B2GP-PLYP-D3(BJ)//ωB97X-D3(BJ) predicts that the fragmentation of an isolated MoBr2(CO) molecule into MoBr2⁻ and CO upon electron attachment (remark: not checked against measurements) has a thermochemical threshold energy at 0 K of -1.44 eV.

PBE0-D3(BJ)//ωB97X-D3(BJ) gives the gas-phase ion-pair formation e⁻ + CoO2 → CoO⁺ + O⁻ + e⁻ (remark: not checked against measurements; a ground state's spin is unsure) a thermochemical threshold energy at 0 K of 10.72 eV.

ωB97M-V//ωB97X-D3(BJ) predicts that the gas-phase ion-pair formation e⁻ + Ru(chd)(CO)2 → Ru(chd)(CO)⁻ + CO⁺ + e⁻ (chd: 1,3-cyclohexadiene) (remark: not checked against measurements) has a thermochemical threshold energy at 0 K of 15.25 eV.

B2GP-PLYP-D3(BJ)//ωB97X-D3(BJ) predicts that the gas-phase dissociative electron attachment e⁻ + MoCp2(OMe)2 → MoCp2(OMe) + OCH3⁻ (remark: not checked against measurements) has a thermochemical threshold energy at 0 K of 1.04 eV.

B2GP-PLYP-D3(BJ)//ωB97X-D3(BJ) gives the gas-phase dissociative ionization e⁻ + InMe2(NC4H8) → InMe(NC4H8) + CH3⁺ + 2 e⁻ (ligand: pyrrolidino) (remark: not checked against measurements) a thermochemical threshold energy at 0 K of 12.44 eV.

B2GP-PLYP-D3(BJ)//ωB97X-D3(BJ) gives the gas-phase dissociative ionization e⁻ + AlH3(OMe2) → AlH2(OMe2)⁺ + H + 2 e⁻ (remark: not checked against measurements) a thermochemical threshold energy at 0 K of 8.80 eV.

r2SCAN-D4//ωB97X-D3(BJ) gives the gas-phase dissociative electron attachment e⁻ + Se(NMe2) → Se⁻ + NMe2 (remark: not checked against measurements) a thermochemical threshold energy at 0 K of 0.41 eV.

CCSD(T)//ωB97X-D3(BJ) predicts that e + LaCl2(SH) → Cl + LaCl(SH)+ + 2e (dissociative ionization, gas phase) (remark: not checked against measurements) has a thermochemical threshold energy at 0 K of 11.06 eV.

ωB97M-V//ωB97X-D3(BJ) predicts that the gas-phase dissociative electron attachment e⁻ + NiHF → NiH⁻ + F (remark: not checked against measurements; a ground state's spin is unsure) has a thermochemical threshold energy at 0 K of 3.93 eV.

PBE0-D3(BJ)//ωB97X-D3(BJ) gives the Fe⁻ + O2CH channel in DEA to Fe(O2CH) in the gas phase (remark: not checked against measurements; a ground state's spin is unsure) a thermochemical threshold energy at 0 K of 3.52 eV.

PBE0-D3(BJ)//ωB97X-D3(BJ) predicts that the gas-phase dissociative electron attachment e⁻ + PCl2(NEtMe) → PCl2 + NEtMe⁻ (remark: not checked against measurements) has a thermochemical threshold energy at 0 K of 2.44 eV.

CCSD(T)//ωB97X-D3(BJ) gives the gas-phase ion-pair formation e⁻ + ClO2 → ClO⁺ + O⁻ + e⁻ (remark: not checked against measurements) a thermochemical threshold energy at 0 K of 11.83 eV.

PBE0-D3(BJ)//ωB97X-D3(BJ) predicts that e + NbO(OH)3 → O + Nb(OH)3+ + 2e (dissociative ionization, gas phase) (remark: not checked against measurements) has a thermochemical threshold energy at 0 K of 13.98 eV.

PBE0-D3(BJ)//ωB97X-D3(BJ) gives the gas-phase dissociative ionization e⁻ + Co(EtCp)H → CoH⁺ + EtCp + 2 e⁻ (remark: not checked against measurements) a thermochemical threshold energy at 0 K of 11.15 eV.

r2SCAN-D4//ωB97X-D3(BJ) gives the gas-phase dissociative ionization e⁻ + GaMeCl → GaMe⁺ + Cl + 2 e⁻ (remark: not checked against measurements) a thermochemical threshold energy at 0 K of 10.89 eV.

PBE0-D3(BJ)//ωB97X-D3(BJ) predicts that the gas-phase ion-pair formation e⁻ + triaz → (CH3)2CHNNN⁻ + iPr⁺ + e⁻ (parent molecule: the neutral radical of the 1,3-diisopropyltriazenido ligand) (remark: not checked against measurements) has a thermochemical threshold energy at 0 K of 8.00 eV.